Calculated properties

triclinic Ti2VTeSe4 (#1) was studied in r2SCAN+rVV10, where its ρ equals 5.60 g cm⁻³, its decomposition energy (negative if stable) equals 11 meV per atom, its E_coh equals 4.67 eV/atom and its total density of states (TDOS) at EF equals 0.23 per eV per atom.
orthorhombic Li7SbS2 (#44) was studied in r2SCAN+rVV10, where its ρ equals 2.36 g cm⁻³, its decomposition energy (negative if stable) equals 93 meV per atom and its E_coh equals 3.14 eV/atom.